Simulation summary

Compound  Symmetry  System  Method  Remark  Result
tetragonal CdIn2O4  No. 141  substitutional niobium on the indium site (NbIn), 1 in 8  PBEsol  doubtful  net spin magnetic moment per cell 0.157 Bohr magnetons
hexagonal CeIrAlH2  No. 194  neutral carbon interstitial (C(i)), 30-atom cell  PBEsol  doubtful  net spin magnetic moment per cell 1.888 Bohr magnetons
CaZnSi2N4  I-4  neutral Ca vacancy, 40-atom cell  BLYP+D3  -  net spin magnetic moment per cell 2 Bohr magnetons; max. atomic spin moment m_s 0.244 Bohr magnetons
Hf2ZrGeO8  I-42m  neutral F interstitial, 24-atom cell  LAK  -  net spin magnetic moment per cell 1 Bohr magnetons; max. atomic spin moment m_s 0.213 Bohr magnetons
Mg2SiO4  P-3m1  Pd substituting for Mg (site 1 of 2), 1 in 8  PBEsol  -  net spin magnetic moment per cell 2 Bohr magnetons; max. atomic spin moment m_s 1.368 Bohr magnetons
trigonal Sr3Al2MoO9  No. 164  substitutional nitrogen on the oxygen site (NO) (next to 1 Al and 1 Mo), 3.7% N  r²SCAN  -  net spin magnetic moment per cell 1 Bohr magnetons; max. atomic spin moment m_s 0.115 Bohr magnetons
monoclinic MgMnO2  No. 11  neutral manganese on the magnesium site (MnMg) (site 2 of 2), 32-atom cell  r²SCAN  -  net spin magnetic moment per cell 5 Bohr magnetons; max. atomic spin moment m_s 4.466 Bohr magnetons
cubic NaRaIrH6  No. 216  neutral vacancy on the radium sublattice (VRa), 36-atom cell  r²SCAN  -  net spin magnetic moment per cell 2 Bohr magnetons; max. atomic spin moment m_s 0.203 Bohr magnetons
monoclinic In2Ge2O7  -  substitutional chromium on the germanium site (CrGe), 1 in 8  PBEsol+U  -  net spin magnetic moment per cell 1.999 Bohr magnetons; max. atomic spin moment m_s 1.988 Bohr magnetons
trigonal MgCd5S6  No. 156  neutral vacancy on the cadmium sublattice (VCd) (site 3 of 5), 48-atom cell  r²SCAN+D4  -  net spin magnetic moment per cell 1.915 Bohr magnetons; max. atomic spin moment m_s 0.355 Bohr magnetons
MnGaGe  P4/nmm  In substituting for Ge, 1 in 8  HSE06  doubtful  net spin magnetic moment per cell 29.59 Bohr magnetons
tetragonal BeAl2SiN4  No. 121  substitutional zinc on the aluminum site (ZnAl), 1 in 16  TASK  -  net spin magnetic moment per cell 0.994 Bohr magnetons; max. atomic spin moment m_s 0.123 Bohr magnetons
tetragonal VCrPd14  No. 123  neutral vacancy on the palladium sublattice (v(Pd)) (site 5 of 5), 32-atom cell  r²SCAN  doubtful  net spin magnetic moment per cell 7.801 Bohr magnetons
gittinsite (CaZrSi2O7)  -  substitutional antimony on the silicon site (SbSi), 1 in 6  TASK  -  net spin magnetic moment per cell 1 Bohr magnetons; max. atomic spin moment m_s 0.247 Bohr magnetons
orthorhombic Tl2PdClBr3  No. 38  neutral vacancy on the bromine sublattice (VBr) (site 2 of 2), 28-atom cell  MGGAC  -  net spin magnetic moment per cell 0.997 Bohr magnetons; max. atomic spin moment m_s 0.784 Bohr magnetons
WMoS3Se  -  substitutional arsenic on the sulfur site (AsS) (site 2 of 3) in a sheet, 8.33% As  r²SCAN+rVV10  doubtful  net spin magnetic moment per cell 0.000 Bohr magnetons; max. atomic spin moment m_s 0.000 Bohr magnetons